First-principles data

Formula & System & Functional & Remark & Result \\
\hline
SiCl3N(C(CH3)(NCH(CH3)2))(CH(CH3)2)(ad) on the (111) face of NiSi ending in a mixed Ni–Si layer & - & rev-vdW-DF2 & this method missed its lab check on binding energies; a lower, chelated state may have been missed & adsorption free energy in the harmonic approximation at 200 °C and 10 Pa 0.52 eV; adsorption free energy in the harmonic approximation at 300 °C and 10 Pa 0.85 eV; adsorption free energy in the harmonic approximation at 400 °C and 10 Pa 1.17 eV \\
the gas-phase dissociative ionization e⁻ + TaEtCl4 → TaCl4⁺ + C2H5 + 2 e⁻ & - & ωB97M-V//ωB97X-D3(BJ) & not checked against measurements & thermochemical onset at 0 K 9.41 eV \\
elementary step O2* → 2O* on Rh(111) with an O precoverage of 11.9 × 10¹⁴ atoms/cm² & surface cell area 1.01 nm² & harmonic transition-state theory on RPBE//rev-vdW-DF2 & - & log10 of the reverse reaction rate per site in s⁻¹ at unit coverages and 300 °C -2.6 \\
ionizing electron–NbO(OH) collision in the gas phase that yields the NbO cation, a neutral OH fragment and 2 free electrons & - & r²SCAN-D4//ωB97X-D3(BJ) & not checked against measurements & thermochemical onset at 0 K 12.11 eV \\